PBEsol predicts that CoAgCu₂Al₆ (space group P3m1, trigonal) has an electronic density of states near the Fermi level (within about 0.2 eV) of 0.204 states/eV per atom.
PBEsol gives Pb₂CoHgO₄ (space group P4/mmm, tetragonal) an electronic density of states near the Fermi level (within about 0.2 eV) of 0.534 states/eV per atom, a spin polarization near the Fermi level of -44.89 % and a largest local magnetic moment (spin contribution) of 1.215 μ_B.
PBEsol predicts that RuNi₂Cd (space group Fm-3m, cubic) has an electronic density of states near the Fermi level (within about 0.2 eV) of 1.370 states/eV per atom, an avg. Fermi velocity v_F of 1.562 10⁵ m/s, a spin polarization near the Fermi level of -56.64 % and a largest local magnetic moment (spin contribution) of 1.162 μ_B.
PBEsol gives NbZrN₂ (space group P-6m2, hexagonal) an electronic density of states near the Fermi level (within about 0.2 eV) of 0.376 states/eV per atom and an avg. Fermi velocity v_F of 4.334 10⁵ m/s.
r2SCAN+D3(BJ) gives InCuO (space group Cmme, orthorhombic) (at 6 GPa) an electronic density of states near the Fermi level (within about 0.2 eV) of 0.138 states/eV per atom.
WC+SOC predicts that CaMnPb (space group P4/nmm, tetragonal) (remark: not the ground state) has an electronic density of states near the Fermi level (within about 0.2 eV) of 0.840 states/eV per atom and a largest local magnetic moment (spin contribution) of 3.626 μ_B.
r2SCAN predicts that TaRuCoAl (space group P4mm, tetragonal) has an electronic density of states near the Fermi level (within about 0.2 eV) of 0.498 states/eV per atom and an avg. Fermi velocity v_F of 3.438 10⁵ m/s.
PBE gives Ti₂GaAl (space group Pmmm, orthorhombic) (+2% biaxial strain in the (001) plane) an electronic density of states near the Fermi level (within about 0.2 eV) of 0.862 states/eV per atom, an energy difference ΔE with respect to the unstrained lattice of 7.792 meV per atom and an avg. in-plane stress (+ = tension) of 4.136 GPa.
LAK predicts that Ni₇Pd (space group Fm-3m, cubic) has an electronic density of states near the Fermi level (within about 0.2 eV) of 0.919 states/eV per atom, a spin polarization near the Fermi level of -72.89 % and a largest local magnetic moment (spin contribution) of 0.933 μ_B.
PBEsol predicts that Sc2B2SbP3 (space group Fmm2) (on the lattice of Al2B2SbP3) has an electronic density of states near the Fermi level (within about 0.2 eV) of 0.330 states/eV per atom.
RPBE predicts that B2 NbRu (space group Pm-3m) has an electronic density of states near the Fermi level (within about 0.2 eV) of 1.655 states/eV per atom and an avg. Fermi velocity v_F of 3.211 10⁵ m/s.
revPBE gives Pb₂SbVO₆ (space group Pmm2, orthorhombic) an electronic density of states near the Fermi level (within about 0.2 eV) of 0.291 states/eV per atom, a spin polarization near the Fermi level of 81.16 % and a largest local magnetic moment (spin contribution) of 1.152 μ_B.
AM05 gives ZrSnS4 (space group P-4m2) (on the lattice of ZrSnSe4) (remark: doubtful) an electronic density of states near the Fermi level (within about 0.2 eV) of 0.196 states/eV per atom.
PBEsol gives C₂Si₃ (space group R-3m, rhombohedral) an electronic density of states near the Fermi level (within about 0.2 eV) of 0.231 states/eV per atom.
PBEsol gives CoNiGeSi (space group Pmc2₁, orthorhombic) an electronic density of states near the Fermi level (within about 0.2 eV) of 0.361 states/eV per atom.
PBEsol gives MnCoAs (space group P4/nmm) (+1% biaxial strain in the (001) plane) (remark: doubtful) an electronic density of states near the Fermi level (within about 0.2 eV) of 0.346 states/eV per atom and a spin polarization near the Fermi level of -17.55 %.
r2SCAN gives PdTe2 (space group P-3m1) (-3% biaxial strain in the (0001) plane, other dimensions held) an electronic density of states near the Fermi level (within about 0.2 eV) of 0.468 states/eV per atom, an energy difference ΔE with respect to the unstrained lattice of 24.70 meV per atom and an avg. in-plane stress (+ = tension) of -5.541 GPa.
PBE gives Pt₃Cd₃Ga₂ (space group Pmm2, orthorhombic) (-0.8% uniaxial strain along [001]) an electronic density of states near the Fermi level (within about 0.2 eV) of 0.338 states/eV per atom, an energy difference ΔE with respect to the unstrained lattice of 0.228 meV per atom and a uniaxial stress σ (positive in tension) of -0.384 GPa.
PBE predicts that diamond-cubic Ge has an electronic density of states near the Fermi level (within about 0.2 eV) of 0.015 states/eV per atom.
PBEsol gives Au₄CuIn₂Sn (space group Pmm2, orthorhombic) (at 8 GPa) an electronic density of states near the Fermi level (within about 0.2 eV) of 0.311 states/eV per atom.
r2SCAN gives GaAlNP (space group P-6m2) (remark: doubtful) an electronic density of states near the Fermi level (within about 0.2 eV) of 0.054 states/eV per atom.
PBEsol gives CeCu2Ge2 (space group I4/mmm) (remark: doubtful) an electronic density of states near the Fermi level (within about 0.2 eV) of 1.198 states/eV per atom and a spin polarization near the Fermi level of 63.91 %.
LDA gives LuAg (space group Pm-3m, cubic) an electronic density of states near the Fermi level (within about 0.2 eV) of 0.549 states/eV per atom and an avg. Fermi velocity v_F of 6.123 10⁵ m/s.
PBEsol gives VNbC₂ (space group P-6m2, hexagonal) (-1% biaxial strain in the (0001) plane) an electronic density of states near the Fermi level (within about 0.2 eV) of 0.517 states/eV per atom, an avg. Fermi velocity v_F of 4.041 10⁵ m/s, an energy difference ΔE with respect to the unstrained lattice of 3.464 meV per atom and an avg. in-plane stress (+ = tension) of -5.152 GPa.